Simulation summary

When an O atom (bonded to 4 In; 2.98 Å from the defect) at an O vacancy (charge +2; the missing O was bonded to 3 In and 1 Zn; nearest metals Zn at 2.1 Å, In at 2.2 Å, In at 2.3 Å, In at 2.3 Å and Ga at 3.4 Å) in amorphous In-Ga-Zn oxide (In:Ga:Zn = 10:1:1) is calculated with LAK on r2SCAN geometries (remark: such values missed their lab check; a learned potential made the glass), the ¹⁷O QCC (C_Q) is -1.76 MHz. When the etch step (*O)2SiF(OH) + HCl(g) → (*O)SiClF(OH) + *OH (HCl breaking the Si-O back bond) on α-quartz SiO2(0001) with 9.7 Q2 silanols (OH groups) per nm² (cell area 1.44 nm²) is calculated with HSE06-D3(BJ)//r2SCAN+rVV10 (remark: not checked against measurements), the pre-reaction adsorption energy, negative for a bound state is -0.31 eV, the reaction energy relative to the separated reactants is 0.79 eV and the ΔE_rxn (separated reactants → product, most favourable site found) is 0.29 eV. We ran HSE06-D3(BJ)//r2SCAN+rVV10 on the etch step (*Ge)(*Si)GeCl2 + Cl2(g) → (*Si)GeCl3 + *GeCl (Cl2 breaking the Ge-Ge back bond; once the site has reacted with 1 Cl2) on chlorine-passivated Si0.5Ge0.5(100)-2×1 surface with a single Cl bonded to every dimer atom (at the Ge that starts bonded to Cl at 2.18, Cl at 2.27, Si at 2.44 and Ge at 2.52 Å, whose 2.52 Å bond breaks, 1.22 nm² cell) (remark: includes the strain of a crowded layer; its k-points omit Γ, so the gap may be too wide; one random arrangement of the alloy) and found that its theoretical E_g of the thin slab before reaction, surface states included is 1.85 eV, its HOMO level of the slab before the etch step (E_vac = 0) is -6.57 eV, its E_LUMO − E_vac of the slab before reaction is -4.73 eV, its theoretical E_g of the thin slab at the TS, surface states included is 1.56 eV and its theoretical band gap of the thin slab with adsorbed products, including surface states is 1.98 eV. When the dissociation step *Ru(CO)2 → *Ru(CO) + *CO on the (10-11) facet of Ru is calculated with harmonic transition-state theory on optB88-vdW//rev-vdW-DF2 (remark: the same calculation in rev-vdW-DF2 missed its lab check on barriers), the log₁₀ of the forward rate constant k_f (s⁻¹) at 200 °C is 9.9, the log₁₀ of the forward rate constant k_f (s⁻¹) at 300 °C is 10.5, the log₁₀ of the forward rate constant k_f (s⁻¹) at 400 °C is 11.0 and the log10 of the reverse rate constant in s⁻¹ at 300 °C, per site at unit coverages is 9.1. We ran optB88-vdW//rev-vdW-DF2 on the reaction MoH2Cp2* → MoHCp2* + H* on Mo(110) precovered with 4.6 NH per nm² (A = 1.75 nm²) (remark: the same calculation in rev-vdW-DF2 missed its lab check on clean surfaces' barriers; the clean surface's value is doubtful) and found that its coverage-induced shift of the transition-state energy from its clean-surface value, both relative to the gas phase is 0.51 eV. When migration of the Nb_Co–V_Co pair in CaF2-type cobalt disilicide (path: the lowest for long-range travel) is calculated with RPBE (remark: a rival form or path lies close; not checked against measurements), the ΔP_min, lowest principal value of the transition-state elastic dipole tensor less the orientational average of the ground-state one (P > 0 for expansion) is -2.3 eV, the ΔP_2 (ΔP_1 ≤ ΔP_2 ≤ ΔP_3), principal values of the saddle-point elastic dipole minus the orientation-averaged ground-state dipole, positive = expansive is 7.7 eV and the largest principal value of the saddle-point elastic dipole tensor relative to the orientationally averaged ground-state dipole tensor (positive for lattice expansion) is 13.5 eV. When wurtzite-structure AlN containing 16.7 at.% calcium and 8.33 at.% vanadium relative to total cations (zero stress, one Al36Ca8V4N48 special quasirandom structure (SQS)) is calculated with r2SCAN+rVV10, the crystal density is 3.282 g/cm3, the effective polar phonon frequency (⊥ c) is 567 1/cm and the effective polar phonon frequency parallel to c is 522 1/cm. When L12 Cu3Au ((001) surface orientation, in-plane transport direction orthogonal to [100], no grain boundaries, purely diffuse surface scattering) is calculated with r2SCAN + a Boltzmann size-effect model (remark: not checked against measurements; its bulk resistivity comes from a calculation that missed its lab check), the 295 K resistivity of a square nanowire, 5 nm × 5 nm cross-section is 20.0 μΩ·cm, the 295 K resistivity of a square nanowire, 10 nm × 10 nm cross-section is 11.6 μΩ·cm and the 295 K resistivity of a square nanowire, 20 nm × 20 nm cross-section is 7.31 μΩ·cm.